First-principles data

r2SCAN gives B2 Fe5 Y1 (Immm) a closest Fe–B contact distance of 2.17 Å and a closest Y–B contact distance of 2.73 Å. r2SCAN predicts that Ga1 N2 Sc4 Sn1 (P6̄m2) has a closest Sc–N contact distance of 2.22 Å, a closest Sc–Ga contact distance of 2.94 Å and a closest Sc–Sn contact distance of 3.08 Å. r2SCAN gives In1 Mg3 Sn2 (C2/c) a closest Mg–In contact distance of 2.95 Å and a closest Mg–Sn contact distance of 3.01 Å. r2SCAN gives Mg3RhIr2Sn3 (P-62m) a closest Rh–Sn contact distance of 2.70 Å, a closest Ir–Sn contact distance of 2.71 Å and a closest Mg–Ir contact distance of 2.86 Å. r²SCAN+U gives Co1 F6 Li2 Ni1 (R3) a closest Li–F contact distance of 1.91 Å, a closest Ni–F contact distance of 2.00 Å and a closest Co–F contact distance of 2.01 Å. r2SCAN predicts that Cr1 Nb1 Pd6 (P4/mmm) has a closest Nb–Pd contact distance of 2.75 Å, a closest Pd–Pd contact distance of 2.75 Å and a closest Cr–Pd contact distance of 2.78 Å. r2SCAN gives In1 Pt2 Sn1 (P6̄m2) a closest Pt–In contact distance of 2.75 Å and a closest Pt–Sn contact distance of 2.75 Å. r2SCAN predicts that ordered CaMg₀.₅Zn₃.₅ (P4̄m2) has a closest Zn–Zn contact distance of 2.47 Å, a closest Mg–Zn contact distance of 2.68 Å and a closest Ca–Zn contact distance of 3.18 Å.